Q: What does DFT-r2SCAN give for an In atom (with a share of the trapped electrons; neighbours O at 2.11, 2.19, 2.23 and 2.33 Å; nearest metal Ga at 2.85 Å; 2.25 Å from the defect) at an O vacancy (charge 0; the missing O was bonded to 2 In, 1 Ga and 1 Zn; nearest metals Ga at 1.5 Å, Zn at 2.2 Å, In at 2.3 Å, In at 2.8 Å and Ga at 3.3 Å) in amorphous InGaZnO4 (cooled at 270 K/ps) (remark: such values missed their lab check, which had only other elements; a learned potential made the glass)?
A: The nuclear quadrupole interaction constant C_Q(¹¹⁵In) is -183 MHz and the electric field gradient asymmetry parameter is 0.33.

Q: What does HSE06 on r²SCAN geometries give for an In atom (neighbours O at 2.09, 2.13, 2.15 and 2.15 Å; H at 1.83 Å; nearest metal Ga at 3.25 Å; 1.83 Å from the defect) at an O vacancy holding one H (charge +1; as H on metal; the missing O was bonded to 2 In and 1 Ga; nearest metals Ga at 1.9 Å, In at 2.0 Å, In at 2.1 Å, Ga at 3.4 Å and In at 3.6 Å) in indium gallium oxide (amorphous, 2 In per 1 Ga) (remark: such values missed their lab check, which had only other elements; a learned potential made the glass)?
A: The nuclear quadrupole interaction constant C_Q(¹¹⁵In) is 302 MHz and the electric field gradient asymmetry parameter is 0.09.